FeBe₂N₂ in P3̄m1, #164; r²SCAN; ρ: 4.47 g/cm³; E_hull (compound itself excluded from the hull): 161 meV per atom; atomization energy per atom: 5.06 eV/atom
VReO6 in P1; r²SCAN; ρ: 5.31 g/cm³; E_hull (compound itself excluded from the hull): 21 meV per atom; atomization energy per atom: 5.64 eV/atom
FeNaK₂O₃ in Cmme, #67; r²SCAN; ρ: 3.02 g/cm³; E_hull (compound itself excluded from the hull): -15 meV per atom; atomization energy per atom: 3.95 eV/atom
Fe₂La₂Na₂Cl₃ in P3̄m1, #164; r²SCAN; ρ: 4.26 g/cm³; E_hull (compound itself excluded from the hull): 45 meV per atom; atomization energy per atom: 3.89 eV/atom; Fermi-level density of states: 0.20 per eV per atom
PbTl₂O₂ in P3̄m1, #164; GGA-PBEsol; ρ: 10.53 g/cm³; Fermi-level density of states: 0.05 per eV per atom
CsMnI3 in P63/mmc; r2SCAN+U+rVV10; ρ: 4.77 g/cm³; E_hull (compound itself excluded from the hull): -17 meV per atom
VLiCsTe₂ in I4̄m2, #119; GGA-PBE; ρ: 4.50 g/cm³; E_hull (compound itself excluded from the hull): 92 meV per atom; atomization energy per atom: 3.19 eV/atom; Fermi-level density of states: 0.54 per eV per atom
La₄IBrCl₄ in Cm, #8; r2SCAN+rVV10; ρ: 4.66 g/cm³; atomization energy per atom: 4.57 eV/atom
ZnLi₂Ge in P6₃/mmc, #194; r²SCAN; ρ: 3.90 g/cm³; E_hull (compound itself excluded from the hull): -40 meV per atom; atomization energy per atom: 2.51 eV/atom; Fermi-level density of states: 0.08 per eV per atom [measured: ZnLi2Ge (low-temperature β, Li2ZnSi type, P-3m1): density = 3.77 g/cm³ (X-ray density, X-ray diffraction)]
PdV₄P₅ in P6₃/mmc, #194; r²SCAN; ρ: 5.42 g/cm³; atomization energy per atom: 4.75 eV/atom; Fermi-level density of states: 0.41 per eV per atom
Au5BrCl4 in C2/m; r2SCAN+D4; ρ: 7.77 g/cm³; E_hull (compound itself excluded from the hull): 14 meV per atom
VOF₂ in P4mm, #99; r2SCAN+rVV10; ρ: 3.19 g/cm³; atomization energy per atom: 5.38 eV/atom [measured: VOF2 (phase not stated): density = 3.396 g/cm³ (293 K, pycnometry)]
NbCrGdN₄ in Amm2, #38; r²SCAN; ρ: 7.62 g/cm³; atomization energy per atom: 5.84 eV/atom; Fermi-level density of states: 0.08 per eV per atom
MoIrP in P-62m; GGA-PBE; ρ: 12.48 g/cm³; E_hull (compound itself excluded from the hull): 65 meV per atom; atomization energy per atom: 6.21 eV/atom; Fermi-level density of states: 0.29 per eV per atom
YCo3B2 in P6/mmm, no spin; r²SCAN; ρ: 7.46 g/cm³; atomization energy per atom: 5.50 eV/atom; Fermi-level density of states: 0.55 per eV per atom
V₃O₇ in P6₃/m, #176; r²SCAN; ρ: 2.85 g/cm³; E_hull (compound itself excluded from the hull): 33 meV per atom; atomization energy per atom: 5.88 eV/atom; Fermi-level density of states: 0.16 per eV per atom [measured: V3O7 (C2/c): density = 3.58 g/cm³]
NiSi₃P₄ in I4̄2m, #121; r²SCAN; ρ: 3.20 g/cm³; E_hull (compound itself excluded from the hull): -14 meV per atom; atomization energy per atom: 4.32 eV/atom
MnO2 in Fd-3m; BEEF-vdW; ρ: 4.29 g/cm³ [measured: MnO2 (phase not stated): density = 5026 kg/m³, or 5.026 g/cm³ (298 K)]
CdI2-type MnI₂; r2SCAN+U; ρ: 4.74 g/cm³ [measured: density = 5.01 g/cm³ (CdI2 type, from X-ray lattice parameters, X-ray diffraction)]
CaSc2Si2 in I4/mmm; r²SCAN; ρ: 2.73 g/cm³; atomization energy per atom: 4.44 eV/atom; Fermi-level density of states: 0.63 per eV per atom
CsNO₂ in Imm2, #44, spin polarisation off; r2SCAN+rVV10; ρ: 3.03 g/cm³; atomization energy per atom: 3.82 eV/atom [measured: CsNO2 (cubic, Pm-3m): density = 3.5 g/cm³]
Rh₄CaSrAs₄ in P4/mmm, #123; r²SCAN; ρ: 7.26 g/cm³; E_hull (compound itself excluded from the hull): 13 meV per atom; atomization energy per atom: 4.58 eV/atom; Fermi-level density of states: 0.64 per eV per atom
MnGeO₄ in I4₁md, #109; r²SCAN; ρ: 5.73 g/cm³; E_hull (compound itself excluded from the hull): 6 meV per atom; atomization energy per atom: 4.98 eV/atom
FeNa₄O₂F₃ in R3̄m, #166; r2SCAN+U; ρ: 3.49 g/cm³; E_hull (compound itself excluded from the hull): 15 meV per atom